Simulation summary

Crystal; Symmetry; Case; Theory; Remark; Quadrupole coupling eQVzz/h of ⁷⁵As [MHz]; Net spin on the atom (in its Voronoi cell) [electrons]
zincblende GaAs; F-43m, cubic; Ga–Ga complex (Ga_As–Ga_As), charge 0, spin 1, about Cs symmetry, nucleus: As with 4 Ga at 2.45 to 2.47 Å, 3.98 Å from the atom with the most spin; DD-PBE0 on HSE06 geometries; the ground state is unsure; -5.70; 0.051